LAK run on AgPd7Al in Imm2, #44 (remark: doubtful: it includes the strain energy of another functional's geometry) finished: E_f = -0.22 eV atom⁻¹
r²SCAN run on YNiCuSi2 in I-4m2 finished: E_f = -0.75 eV atom⁻¹
r2SCAN+SOC run on SrPtZn in Pnma, #62 finished: E_f = -0.73 eV atom⁻¹
optPBE-vdW run on HfZrTiTe3Se3 in Cm, #8 (remark: doubtful: it includes the strain energy of another functional's geometry) finished: E_f = -1.05 eV atom⁻¹
rSCAN run on ordered Ga2P0.5Sb0.5Bi in P-42m, #111 finished: E_f = -0.13 eV atom⁻¹
MACE-MPA-0 (machine-learned potential) run on ordered Cu2Hf0.5Zr0.5Te3 in Cm, #8 finished: E_f = -0.51 eV atom⁻¹
PET-OMat-S (machine-learned potential) run on Ba2MgAu in R3m, #160 finished: E_f = -0.41 eV atom⁻¹
HSE run on LaAg2Zn in R-3m, #166 (remark: doubtful: it includes the strain energy of another functional's geometry) finished: E_f = -0.25 eV atom⁻¹
LDA run on Mg2Cu3Ga in P63/mmc, #194 (remark: doubtful: it includes the strain energy of another functional's geometry) finished: E_f = -0.24 eV atom⁻¹
r2SCAN+D3(BJ) run on Mg2BrI3 in Pm, sheet, 1 layer finished: E_f = -1.51 eV atom⁻¹
HSE run on MgScNi in Cmcm, #63 (remark: doubtful: it includes the strain energy of another functional's geometry) finished: E_f = -0.35 eV atom⁻¹
BEEF-vdW run on W4Mo4CoNi in P1, #1 (remark: doubtful: it includes the strain energy of another functional's geometry) finished: E_f = 0.18 eV atom⁻¹